We ran GGA-PBEsol on the neutral H interstitial in HfCo4Zn8 (C2/m) (26-atom supercell, elemental reference states) and found that its E_form is -0.25 eV.
We ran GGA-PBEsol on SrNbNO2 (I4cm) and found that its G_VRH is 89.38 GPa, its E_VRH is 219.0 GPa, its elastic constant C11 is 280.2 GPa, its elastic constant C12 is 82.93 GPa, its elastic constant C13 is 85.14 GPa and its elastic constant C33 is 164.5 GPa.
When MnFe7 (I4/mmm) is calculated with MEAM (force field), the compression modulus is 165 GPa.
We ran rev-vdW-DF2 on an Al dopant on a Sn site in SnGeSe3 (P-31m) (sublattice concentration 1/6) and found that its substitutional energy is -1.05 eV.
We ran r2SCAN meta-GGA on Ta3Ru2Al (P4/mmm) and found that its N(E) within ~0.4 eV of EF is 0.642 states/eV per atom.
When RhPtGe2 (Pmn2_1) is calculated with GGA-PBEsol (remark: without LO-TO splitting), the top zone-centre optical mode is 269 cm⁻¹.
When an As dopant on a Pt site in A15 Mo3Pt (dopant: As, 6.25%) is calculated with GGA-PBEsol, the N(E) within ~0.4 eV of EF is 0.955 states/eV per atom.
We ran HSE06 hybrid DFT on a Ga dopant on a Sn site in HgSnSe (P3m1) (sublattice concentration 1/9) and found that its calculated E_gap (HOMO-LUMO) is 0.000 eV.
When a neutral Se vacancy (next to 2 Pt and 1 Te) in a sheet of PtTeSe4 (36-atom supercell) is calculated with SG4, the E_vac − E_VBM is 4.96 eV.
When Ca3Hg2AsP3 (Cm) is calculated with PET-OMAD-S (machine-learned potential), the G_VRH is 30.30 GPa, the E_VRH is 76.59 GPa, the Γ-point frequency of the computational cell's topmost phonon branch is 318.3 cm⁻¹, the alloy formation enthalpy from the C2/m parent compounds Ca3Hg2As4 and Ca3Hg2P4 is 10.85 meV/atom, the Poisson's ratio νH in the Hill approximation is 0.264 and the polycrystalline longitudinal sound velocity is 4.025 km/s.
We ran r2SCAN meta-GGA on the Sc3Co2Si4(010) surface (C2/m) (5.8 Å slab) and found that its vacuum work function is 4.20 eV.
We ran DFT-LDA on CuAuSn8 (C222) (remark: doubtful: it includes the strain energy of another functional's geometry) and found that its alloy formation enthalpy from the Ccce parent compounds AuSn4 and CuSn4 is 2.019 meV/atom.
When the (001) surface of GeSiO4 (P-421m) (16.7 Å film) is calculated with r2SCAN meta-GGA, the ⟨dNN⟩ is 1.791 Å, the film thickness (nucleus to nucleus) is 15.46 Å and the minimum interatomic distance is 1.741 Å.
We ran HSE12s+SOC on the Cu2HgSiS3Se(010) surface (Cm) (7.8 Å slab) and found that its conduction band minimum below the vacuum level is 4.33 eV.
We ran HSE06 hybrid DFT on Rb2CdSnTe4 (I-42m) and found that its calculated E_gap is 1.68 eV.
We ran r2SCAN meta-GGA on a neutral N-on-As antisite defect in In3GaN2As2 (Amm2) (32-atom supercell) and found that its N(E) within ~0.4 eV of EF is 0.110 states/eV per atom.
We ran BLYP on the MgAg2TeSe4(110) surface (Imma) (11.1 Å slab) (remark: doubtful: it includes the strain energy of another functional's geometry) and found that its surface energy is 0.02 J m⁻².
When a Mo dopant on a Mn site (site 1 of 3) in MnGa (R-3m) (sublattice concentration 1/13) is calculated with r2SCAN meta-GGA (remark: doubtful), the N(E) within ~0.4 eV of EF is 0.589 states/eV per atom, the DOS spin polarization near EF is -31.84 %, the total spin moment per cell is 36.14 Bohr magnetons and the largest single-site spin moment (m_max) is 3.367 Bohr magnetons.
We ran HSE12s on the Y2Co3Ge(10-10) surface (P6_3/mmc) (9.0 Å slab) (remark: doubtful: the cells may be in different spin or electronic states, so their differences needn't come from the stated change) and found that its vacuum work function is 2.74 eV.
We ran r2SCAN meta-GGA on UCoO4 (Imma) and found that its largest single-site spin moment (m_max) is 2.481 Bohr magnetons.
We ran r2SCAN meta-GGA on the (110) surface of InSnBi (F-43m) (5.2 Å film) and found that its surface energy is 0.23 J m⁻².
When WCl4 (C2/m) is calculated with HSE06 hybrid DFT, the calculated E_gap (HOMO-LUMO) is 1.131 eV.
We ran HSEsol on the BaPdAg2In4(10-10) surface (R-3m) (4.0 Å slab) (remark: doubtful: it includes the strain energy of another functional's geometry) and found that its surface energy is 0.85 J m⁻².
We ran GGA-PBEsol on a neutral Na vacancy in NaHSe (Ama2) (24-atom supercell, elemental reference states) and found that its E_form is 3.34 eV.
When CuAgB2C8N8 (F-43m) is calculated with WC (remark: doubtful), the directionally averaged hole effective mass (harmonic mean) is 6.968 m_0.
When the (11-20) surface of FrCrSe2 (R3m) (3.9 Å film) is calculated with r2SCAN meta-GGA, the ⟨dNN⟩ is 2.765 Å, the film thickness (nucleus to nucleus) is 3.214 Å and the minimum interatomic distance is 2.436 Å.
We ran GW (G0W0 from r2SCAN) on PbTi3O7 (P2_1/m) and found that its calculated widest DOS gap near the Fermi level EF is 3.884 eV and its calculated E_gap (HOMO-LUMO) is 3.884 eV.
We ran optB88-vdW on Zr substituting for Ti (site 3 of 4) in Ti5Nb3CN7 (Cm) (1 in 10) (remark: doubtful: it includes the strain energy of another functional's geometry) and found that its substitutional energy is 0.13 eV.
We ran PET-OMat-S (machine-learned potential) on a neutral Cu interstitial in RbCrSe2 (R3m) (28-atom cell, from the pure elements) and found that its E_form is 1.04 eV.
When C substituting for N (next to 1 Hf and 5 Ti) in HfTi5N4 (P-1) (1 in 12) is calculated with GGA-PBEsol, the substitutional energy is 1.87 eV.
We ran rigid-ion Morse (force field) on SnSiO4 (P63mc) and found that its mean atomic volume is 22.5 A^3/atom.
When an Al dopant on a Si site (next to 6 Fe, 1 Ir and 6 Si) in Fe3IrSi4 (R3) (sublattice concentration 1/16) is calculated with BEEF-vdW, the substitutional energy is 0.08 eV.